Calculated properties

[optB88-vdW] TaMo₂ReS₈ (Imm2, #44) (remark: doubtful): electron effective mass = 0.82 m_e
[GGA-PBEsol] Cs₃AlO₃ (P2₁/c, #14): electron effective mass = 0.41 m_e
[LAK] YLuAl2O6 (P21/c): electron effective mass = 0.43 m_e
[AM05] Na₂TaNbO₆ (R3, #146), +2% biaxial strain in the (0001) plane, other dimensions held: electron effective mass = 0.74 m_e